With PBEsol, we obtain for an isolated Rh adatom on Pd(100) a distance to the nearest Pd atom (at the easiest hop's saddle) of 2.38 Å, a height above the clean surface's outermost atom (at the easiest hop's saddle) of 1.72 Å, a Bader charge (at the easiest hop's saddle) of 0.11 e and a magnitude of its Hirshfeld spin moment (at the easiest hop's saddle) of 1.18 μB.
Calculations on Mg on Al's site next to a vacancy of Al in wurtzite AlN [P63mc] (charge 0, spin 1, about Cs symmetry, nucleus: Al with 4 N at 1.85 to 1.90 Å, 4.65 Å from the atom with the most spin, mean of 2 alike) with HSE06 (remark: the ground state is unsure; may be spin-contaminated; the isotropic part lacks core polarization) yield a principal ²⁷Al hyperfine value (smallest in size) of 13.3 MHz, a principal ²⁷Al hyperfine value (middle in size) of 15.0 MHz and a principal ²⁷Al hyperfine value (largest in size) of 16.2 MHz.
Calculations on the vapor-phase conversion of HfF4 and BBr3 into HfBrF3 and BBr2F by exchange of ligands with ωB97M-V//ωB97X-D3(BJ) yield a Eckart tunneling factor at the highest transition state (100 °C) of 1, a Eckart tunneling factor at the highest transition state (200 °C) of 1, a Eckart tunneling factor at the highest transition state (300 °C) of 1 and a Eckart tunneling factor at the highest transition state (400 °C) of 1.
Calculations on an O atom (bonded to 3 In and 1 Zn; 2.76 Å from the defect) at interstitial H (charge -1; as H on metal; nearest metals In at 1.7 Å, Zn at 2.2 Å, Ga at 3.0 Å, In at 3.1 Å and In at 3.5 Å) in amorphous In-Ga-Zn oxide (In:Ga:Zn = 10:1:1) with HSE06 on r2SCAN geometries (remark: such values missed their lab check; a learned potential made the glass; usually not the lowest form at this charge; includes a lasting rearrangement of the glass; the sign means little, as η is near 1) yield a quadrupole coupling C_Q of ¹⁷O of 1.86 MHz.
With PBEsol on r2SCAN geometries, we obtain for Mg_i in IrSi [Pnma, #62] (remark: not checked against measurements; it pushes an atom of Ir off its site) a solution energy (against bulk Mg) of 1.84 eV.
With r2SCAN-D4/SMD//B3LYP-D4, we obtain for the cleavage of the Si–Ge bond by aqueous OH⁻ in the Si(GeH3)(OH)2-GeH3 cluster model of SiGe (2 additional explicit water molecules, 1 M etchant, associative mechanism) (remark: this method missed its lab check; ωB97M-V's barriers for Ge and SiGe are far above those from measured etch rates) a Gibbs energy barrier at 25 °C (largest rise from the reactants or any minimum reached first) of 55.7 kJ/mol and a log10 of the Eyring rate per bond in s⁻¹ (25 °C, 1 mol/L of etchant) of 3.0.
Calculations on Sn-doped AlN (P63mc, 6.25% of Al sites substituted, 3.0×10²¹ cm⁻³) (periodic doping, neutral charge state, lattice vectors held at pristine r2SCAN values, 3m symmetry at the dopant) with r2SCAN (remark: not checked against measurements) yield a mean nearest-neighbor distance of Sn of 2.122 Å, a shortest nearest-neighbor distance of Sn of 2.081 Å, a longest nearest-neighbor distance of Sn of 2.245 Å, a displacement of Sn from the lattice site of 0.08 Å, a magnetic moment per dopant of 0.88 μB and a mean nearest-neighbor distance of the replaced atom in the undoped host of 1.891 Å.
Calculations on Ir_C in CN4Si2 [Aea2, #41] with G₀W₀@r2SCAN + r2SCAN relaxation energies (remark: spin-orbit coupling matters here, and is left out; less sure for a partly filled d or f shell; a charge may not be stable; the carriers may be the host's own; the host's gap may be too narrow; not converged with the cell's size; not checked against measurements) yield a transition level above valence band (+2/+1) of 0.23 eV.
Calculations on the transition structure for formation of WHBr4 and SiBr(CH3)3 via gas-phase ligand exchange of WBr5 with SiH(CH3)3 (on the S = 1/2 spin surface) with ωB97X-D3(BJ) yield a W-Br distance (breaking bond) of 2.61 Å, a W-Br Mayer bond order (breaking bond) of 0.62, a Si-H distance (breaking bond) of 1.80 Å, a Si-H Mayer bond order (breaking bond) of 0.26, a W-H distance (forming bond) of 1.73 Å and a W-H Mayer bond order (forming bond) of 0.60.
With r2SCAN on PBEsol geometries, we obtain for non-crystalline Ru50W50 (rapidly cooled from the liquid state) (remark: a learned potential made the glass) a rough share of the projected density of states at the Fermi level (on Ru) of 56 % and a rough share of the projected density of states at the Fermi level (on W) of 44 %.
With HISS, we obtain for an O vacancy near the interface of amorphous SiO2 on monolayer MoS2 (7.3 Å into the amorphous SiO2 from interface 2, at a site bonded to 2 Si) (remark: one site in one model; one charge is only metastable; the same calculation in HSE06 missed its lab check) a transition level above valence band of monolayer MoS2 (+1/0) of -1.00 eV.
Calculations on the reaction AlH(N(CH3)2)2* → AlH(N(CH3)2)* + N(CH3)2* on Al/Cu-terminated θ-CuAl2(101) with harmonic transition-state theory on r2SCAN+rVV10//rev-vdW-DF2 (remark: the same calculation in rev-vdW-DF2 missed its lab check on barriers) yield a log10 of the forward rate constant in s⁻¹ (200 °C) of 8.7, a log10 of the forward rate constant in s⁻¹ (300 °C) of 9.6, a log10 of the forward rate constant in s⁻¹ (400 °C) of 10.3, a log10 of the backward rate constant in s⁻¹ (300 °C, per site at unit coverages) of 9.0 and a log10 of the reaction probability per collision from the gas (300 °C) of 0.0.
Calculations on nitrogen diffusing interstitially in Au [Fm-3m, #225] (N in 6-fold Au coordination at the rate-determining saddle point for three-dimensional diffusion) with r2SCAN (remark: rough, from a coarse k-mesh) yield a relaxation volume of 12.2 Å³.
With LC-ωPBE-D3(BJ)/SMD//B3LYP-D4, we obtain for hydrolysis of the Si–Ge bond in the SiGe cluster model Si(OH)2F-GeH3 by H2O in aqueous solution (3 additional explicit water molecules, pure water, associative mechanism) (remark: this method missed its lab check) a Gibbs energy of the reactant complex relative to the separated reactants (25 °C) of 9.5 kJ/mol, a Gibbs energy of the first transition state relative to the separated reactants (Si-O forms and 2 H transfers, 25 °C) of 60.1 kJ/mol, a Gibbs energy of the first intermediate relative to the separated reactants (adduct, 25 °C) of 51.3 kJ/mol, a Gibbs energy of the second transition state relative to the separated reactants (Si-Ge breaks, 25 °C) of 86.5 kJ/mol, a Gibbs energy of the second intermediate relative to the separated reactants (with the bond broken and a new group on the center, 25 °C) of 59.9 kJ/mol and a Gibbs energy of the third transition state relative to the separated reactants (H transfer, 25 °C) of 63.4 kJ/mol.
With r2SCAN, we obtain for antipolar o-ZrO2 (Pbca) doped with 6.25 cat.% Sc and with Cl on 3.12% of the anion sites (zero pressure, one Zr30Sc2O62Cl2 SQS) (remark: not checked against measurements) an energy relative to the polar Pca21 phase of -13.3 meV per formula unit.
Calculations on an O atom (bonded to 2 In and 1 Ga; 3.63 Å from the defect) at an O vacancy (charge +2; the missing O was bonded to 4 In; nearest metals In at 2.2 Å, In at 2.4 Å, In at 2.5 Å, In at 2.5 Å and In at 3.0 Å) in a-In–Ga–Zn–O with cation ratio In:Ga:Zn = 3:2:1 with r2SCAN (remark: such values missed their lab check; a learned potential made the glass; the sign means little, as η is near 1) yield a quadrupole coupling C_Q of ¹⁷O of 5.37 MHz and a field-gradient asymmetry η of 0.91.
Calculations on N on O's site next to interstitial H in hexagonal La2O3 [P-3m1] (charge -1, spin 1/2, on the O site with 6 La at a mean 2.73 Å, about C3v symmetry, nucleus: N with 1 H at 1.05 Å and 6 La at 2.67 to 2.83 Å, part of the defect, 1.05 Å from the atom with the most spin) with HSE06 (remark: this charge is never the stable one) yield an isotropic ¹⁴N hyperfine coupling a of 2.67 MHz, an axial ¹⁴N hyperfine coupling b (A∥ = a + 2b) of 1.92 MHz, a quadrupole coupling eQVzz/h of ¹⁴N of 2.89 MHz, a field-gradient asymmetry η of 0.00, a net spin on the atom (in its Voronoi cell) of 0.050 electrons and a net s spin on the atom (in its PAW sphere) of 0.001 electrons.
With HSE06 on r2SCAN+rVV10 geometries, we obtain for wurtzite GaN co-doped with Ca (8.33% of cation sites) and Zr (8.33% of cation sites) ((0001) layer, +2% biaxial strain, one quasi-random Ga40Ca4Zr4N48 structure, lowest polarization-inversion path found with no constraint on the path, 48 formula units) a calculated band gap (at the transition state) of 2.7 eV.
Calculations on MoH2Cp2 adsorbed on Si-terminated tetragonal MoSi2(112) precovered with 4.8 CH3 per nm² (in-plane cell area 1.65 nm²) with optB88-vdW//rev-vdW-DF2 (remark: the same calculation in rev-vdW-DF2 missed its lab check on clean surfaces) yield an adsorption energy (negative if bound) of -0.62 eV.
With HSE06 on r2SCAN geometries, we obtain for an O atom (bonded to 2 In and 2 Zn; 3.34 Å from the defect) at an O vacancy (charge +2; the missing O was bonded to 1 In and 3 Zn; nearest metals Zn at 2.1 Å, Zn at 2.1 Å, In at 2.5 Å, Zn at 2.8 Å and In at 3.3 Å) in amorphous indium-zinc oxide (1:3 In:Zn) (remark: such values missed their lab check; a learned potential made the glass) a quadrupole coupling C_Q of ¹⁷O of 4.07 MHz.
With r2SCAN-D4/SMD//B3LYP-D4, we obtain for the aqueous reaction with reactants Si(NH2)2(OSiH3)(NHSiH3) and H2O2 and products SiH3(NH2) and Si(NH2)2(OOH)(OSiH3) (un-ionized molecules at 1 M in pure water, without explicit solvation) (remark: checked against only a few measurements) a Gibbs energy of reaction at 25 °C of -23.8 kJ/mol.
Calculations on the reaction 1/2 F2(g) → F(surface) on W(100) + 2.5 F/nm² (adsorbed on the bare surface) (surface area of 0.80 nm² per cell) with RPBE//r2SCAN+rVV10 (remark: r2SCAN+rVV10 missed its lab check; r2SCAN+rVV10's magnetism here may be an artefact) yield a mean reaction energy (from zero up to this coverage) of -4.33 eV and a mean reaction energy (from 1.2 per nm² up to this coverage) of -4.39 eV.
With HISS + transition-state theory with a kT/h prefactor, we obtain for vacant O site near the junction of Al2O3 with the (001) surface of Si (0.5 Å into the amorphous Al2O3 from interface 2, the lower (001) face of Si against Al2O3, total charge +1, reaction: H in the O vacancy → the vacancy + H on a nearby anion) (remark: one path at one site in one model; not checked against measurements) a log10 of the zero-point-corrected forward rate per second (at 125 °C) of -7.8 and a log10 of the zero-point-corrected forward rate per second (at 400 °C) of 0.9.
With TASK on r2SCAN geometries, we obtain for MgZnO2, Pmc2₁ phase, with 6.25% of Mg replaced by Sb (1.3 × 10^21 cm^-3) (chemically ordered alloy, supercell of neutral dopants, lattice constants from undoped r2SCAN, m dopant site, SOC not included) (remark: not checked against measurements; another form is close in energy, and other methods may prefer it) a shift on doping of the lowest level into which the conduction band edge splits of -3.121 eV, a spectral weight of the lowest level into which the conduction band edge splits of 11 %, a shift on doping of the second-lowest level into which the conduction band edge splits of 0.182 eV and a spectral weight of the second-lowest level into which the conduction band edge splits of 84 %.